We ran r2SCAN+rVV10 on the etch step Cl(g) → Cl (on the site's own Si), with the surface's Ge-Si (the named bond) parted (the first reaction of Cl• near the Si-Ge back bond of (*Ge)(*Si)SiCl2; once the site has reacted with 1 Cl2; Ge in place of one of the site's Si neighbours) on Si(100)-(2×1) slab fully Cl-capped at the dimers, one Cl per dimer atom (surface unit cell of 1.18 nm²) (remark: includes the strain of a crowded layer; the saddle may be that of another motion) and found that its ZPE correction to Ea (from the adsorbed state) is 0.00 eV.
We ran r2SCAN+rVV10 on the reaction O-HfBr3* + H → O-HfBr2* + HBr (ligand's removal by a hydrogen atom; following O-H* + HfBr4 → O-HfBr3* + HBr; the grafted Hf is bonded to one O and one OH of the surface) on α-cristobalite SiO2(101) with 4.9 single silanols per nm² (1.63 nm² cell) and found that its zero-point vibrational contribution to the activation energy out of the adsorbed precursor state is 0.10 eV, its ZPE(TS) − ZPE(separated reactants) is 0.12 eV, its ΔZPE_ads before reaction is 0.03 eV and its zero-point energy correction to the reaction energy from the separated reactants to the separated products is 0.13 eV.